DFT results

We ran transition-state theory on optB88-vdW//r2SCAN+rVV10 on the reaction MoCl5 → MoCl4* + Cl* at a full inhibitor layer of butanethiol (bound by BuSH → C4H9S* + H*; 0.7 per nm²) on amorphous SiO<sub>2</sub> after drying, with exposed, strained Si and a free OH coverage of 1.4 per nm² (A = 1.45 nm², P = 10 Pa) (remark: not checked against measurements; one patch of a glass that a learned potential made; the slab has a lower form; with estimated vibrations) and found that its activation energy of the reaction from the adsorbed state, from the local Arrhenius slope at 400 °C is 0.98 eV, its log10 of the surface reaction rate constant relative to the adsorbed state, k in s⁻¹, T = 400 °C is 5.8, its common logarithm of the rate coefficient for the reverse process (per second) at 400 °C is 3.1 and its log10(forward TOF / s⁻¹) at 400 °C, without the back reaction is -1.8.